NbMoS₂Se₂ in P3m1, trigonal, neutral S-on-Nb antisite (S_Nb), under -0.8% of biaxial strain in the (0001) plane, 24-atom cell / PBE+D3(BJ) / mean outward shift of the defect site's first shell of neighbours: 0.096 Å / largest shift of a host atom: 0.247 Å
ordered InSe₀.₇₅S₀.₂₅ in Cm, monoclinic, isolated sheet, 1 layer / PBE+D3(BJ) / cleavage energy: 0.30 J/m2